Simulation summary

According to RPBE, LiCa2Pd2 in Immm, #71 (compare: mixture) has a band gap in RPBE of 0.00 eV.

According to RPBE, SrPtGe in Pnma, #62 (compare: structure) has a band gap in RPBE of 0.00 eV.

At the RPBE level, ScZrPt2 in Fm-3m, #225 (compare: mixture) shows a band gap in RPBE of 0.00 eV.

At the RPBE level, CaGa3 in Pm-3m, #221 (compare: mixture) shows a band gap in RPBE of 0.00 eV.